Calculated properties

Bi3GeSe6 (No. 36), (001)-oriented surface
functional: r²SCAN+rVV10
surface energy: 0.29 J/m2

Ag3SnTe4 (No. 121)
functional: r²SCAN+rVV10
volume: 32.1 Å³/atom

Bi2(SeO3)3 (Pnma), (011) surface
functional: DFT (r2SCAN)
surface energy: 0.22 J/m2

Fe2Pt (No. 141), O at an interstitial site
functional: DFT (r2SCAN)
binding energy of one added O atom: 2.23 eV
volume that one added O atom takes up: 6.5 Å³
change of the cell's net moment with one O atom added: 1.17 μB

Ag8Hg3MnGe4O16 (Imm2), (010) surface
functional: DFT (r2SCAN)
remark: perhaps lowered by a distortion
surface energy: 0.57 J/m2

Sc5Ge3 (P63/mcm)
functional: r²SCAN+rVV10, with faces that a learned potential relaxed and DFT didn't
formation energy of a 5 nm particle, from slabs that a learned potential relaxed and DFT didn't: -0.681 eV per atom

C54 titanium disilicide (No. 70), dilute In solute
functional: DFT (r2SCAN)
heat of solution of In on Si's site: 1.76 eV
heat of solution of In on Si's site at saturation: 1.76 eV
change of volume by one atom of In on Si's site: 11.0 Å³
binding energy of In on Si's site with a vacancy: 0.90 eV

Ca2Ir (No. 225), (110)-oriented surface
functional: DFT (r2SCAN)
work function: 2.72 eV